{"formula": "trigonal CsGeO6I", "sg": "P312", "xc": "DFT (PBEsol)", "ε(0)": 7.6}
{"formula": "monoclinic Y6ScAlN8", "sg": "P2/m", "xc": "hybrid DFT (HSE06)", "Al-site bond length averaged over the 6 nearest neighbours [Å]": 2.261}
{"formula": "monoclinic AgGaSeSO8", "sg": "Cm", "xc": "DFT (r2SCAN)", "average volume per atom [Å^3/atom]": 12.8}
{"formula": "monoclinic CoNiSi2", "sg": "P2_1", "xc": "WC", "N(E) within ~0.2 eV of EF [states/eV per atom]": 0.405}
{"formula": "rhombohedral Hf2Mo2C3", "sg": "R-3m", "xc": "r2SCAN+rVV10", "average volume per atom [Å^3/atom]": 12.6}
{"formula": "tetragonal CaScTl6", "sg": "P4/mmm", "xc": "N12", "average volume per atom [Å^3/atom]": 26.2}
{"formula": "cubic HfFe2", "sg": "Fd-3m", "xc": "WC", "N(E) within ~0.2 eV of EF [states/eV per atom]": 0.858, "spin polarization near the Fermi level [%]": -3.36, "maximum local spin moment [Bohr magnetons]": 1.703}
{"formula": "monoclinic LiMgAg2Au3", "sg": "C2", "xc": "HSE12s", "N(E) within ~0.2 eV of EF [states/eV per atom]": 0.208}
{"formula": "HgGa4As4Se", "sg": "R3m", "case": "+3.6% uniaxial strain along [1-100]", "xc": "DFT (r2SCAN)", "calculated direct band gap [eV]": 0.298}
{"formula": "tetragonal WPd4", "sg": "I4/m", "xc": "DFT (PBEsol)", "elastic constant C33 [GPa]": 334.6, "elastic constant C44 [GPa]": 133.0, "ν (Hill average)": 0.326, "longitudinal acoustic velocity (polycrystalline average) [km s⁻¹]": 5.179, "transverse sound velocity vt of the polycrystalline aggregate [km s⁻¹]": 2.629, "Debye temperature ΘD from the average sound velocity [K]": 359.6}
{"formula": "hexagonal V6CuTeSe", "sg": "P-6", "xc": "DFT (PBEsol)", "average volume per atom [Å^3/atom]": 14.3}
{"formula": "CaPbHgO2Cl2", "sg": "Cm", "xc": "MACE-MPA-0 (machine-learned potential)", "average volume per atom [Å^3/atom]": 21.8}
{"formula": "rhombohedral NiNbO3", "sg": "R-3c", "xc": "DFT (PBEsol)", "remark": "doubtful: two programs disagree under PBEsol", "reflectivity R(λ = 589 nm) [%]": 35.90, "589 nm extinction coefficient": 1.867, "193 nm extinction coefficient": 1.265}
{"formula": "triclinic C14H8AuP6O2", "sg": "P-1", "case": "at 3 GPa", "xc": "rVV10", "average volume per atom [Å^3/atom]": 11.4}
{"formula": "Sn8GeSi7", "sg": "P-4", "xc": "DFT (r2SCAN)", "heat of formation [eV per atom]": 0.13}
{"formula": "tetragonal Zr4Si4Te2SeS", "sg": "I4mm", "xc": "MACE-MPA-0 (machine-learned potential)", "average volume per atom [Å^3/atom]": 19.8}
{"formula": "CdSc2Zr", "sg": "P4/mmm", "case": "+2.25% biaxial strain in the (001) plane", "xc": "DFT (PBEsol)", "remark": "doubtful", "E_strained − E_unstrained [meV atom⁻¹]": 4.536}
{"formula": "Cd5S2SeTe2", "sg": "I4mm", "xc": "DFT (r2SCAN)", "N(E) within ~0.2 eV of EF [states/eV per atom]": 0.138}
{"formula": "Nb2VN3", "sg": "Cm", "case": "+2.4% uniaxial strain along [100], other dimensions held", "xc": "MACE-MPA-0 (machine-learned potential)", "E_strained − E_unstrained [meV atom⁻¹]": 7.767, "uniaxial stress (+ tensile, − compressive) [GPa]": 9.931}
{"formula": "orthorhombic tungsten tetraboride", "sg": "Immm", "case": "+2.25% shear strain between [100] and [010]", "xc": "HISS+SOC", "calculated band-gap energy [eV]": 0.00}
{"formula": "cubic NpGa2", "sg": "Fd-3m", "xc": "DFT (r2SCAN)", "remark": "doubtful", "K0 [GPa]": 81}
{"formula": "cubic TiRuAl2", "sg": "F-43m", "case": "+2.25% biaxial strain in the (111) plane, other dimensions held", "xc": "GLLB-SC", "electron band mass [m_0]": 0.42}
{"formula": "cubic Pd7Ag", "sg": "Fm-3m", "xc": "DFT (PBEsol)", "ν (Hill average)": 0.369, "longitudinal acoustic velocity (polycrystalline average) [km s⁻¹]": 4.698, "transverse sound velocity vt of the polycrystalline aggregate [km s⁻¹]": 2.141, "Debye temperature ΘD from the average sound velocity [K]": 292.8}
{"formula": "triclinic Cu3AgGe2S4Se2", "sg": "P1", "xc": "DFT (PBEsol)", "average volume per atom [Å^3/atom]": 19.8}